First-principles data

| crystal | space group | system | theory | remark | log10 of the equilibrium concentration of dissolved O in atoms per host atom at 100 °C | log10 of the equilibrium concentration of dissolved O in atoms per host atom at 400 °C | log10 of the equilibrium concentration of dissolved O in atoms per host atom at 800 °C |
|---|---|---|---|---|---|---|---|
| TiTaN2 | I4_1/amd | interstitial O, H2O/H2 atmosphere at 1 bar per gas, in the absence of compound formation | r²SCAN | not checked against measurements; the real crystal is probably full of vacancies, unlike this ideal one | -43.8 | -25.4 | -16.7 |
| HfB2 | P6/mmm | interstitial O, O2 partial pressure of 1 bar, provided no compound precipitates | RPBE on rescaled r2SCAN geometries | not checked against measurements | -36.5 | -22.5 | -16.0 |
| NbB2 | P6/mmm | interstitial O, under 1 bar of O2, if no compound forms | PBEsol on rescaled r2SCAN geometries | not checked against measurements; the real crystal is probably full of vacancies, unlike this ideal one | -30.3 | -18.9 | -13.6 |
| V2AlC | P6_3/mmc | interstitial O, O2 partial pressure of 1 bar, provided no compound precipitates | r2SCAN+rVV10 on rescaled r2SCAN geometries | not checked against measurements; beyond the dilute limit, so only a formal value | 40.9 | 20.2 | 10.7 |
| NiSi | Pnma | interstitial O, H2O/H2 atmosphere at 1 bar per gas, in the absence of compound formation | r²SCAN | not checked against measurements | -33.4 | -19.5 | -12.8 |